carborundum (F-43m), C recoil, PKA bonded to 4 Si, 184-atom supercell, T = 0 K, recoil about 3° off [111] and 68° from the direction to a bonded neighbor, impact parameter 1.6 Å with the Si atom 3.2 Å ahead, single trajectory at a PKA energy of 20.6 eV | r2SCAN molecular dynamics | final number of carbon vacancies (V_C): 0.00 | final number of silicon vacancies (V_Si): 0.00 | final count of defect atoms (interstitials + shifted atoms + antisites): 1 | number of replacement atoms (excluding antisites): 1 | final displacement of the primary knock-on atom: 2.9 Å